regular Si-Ge bond near the interface of SiO2 on Ge(001), 0.2 Å into the amorphous SiO2 from interface 2, total charge 0, reaction: Si-Ge + H2O → Si-OH + H-Ge by HISS (remark: one path at one site in one model; the bonds that change differ from those named; not checked against measurements) -> formation energy of the initial state from the neutral site and gas-phase H2O -0.05 eV, transition-state energy relative to the isolated neutral site and gas-phase H2O 1.07 eV, final-state energy on the reaction path, measured from the unreacted neutral site and isolated H2O -0.07 eV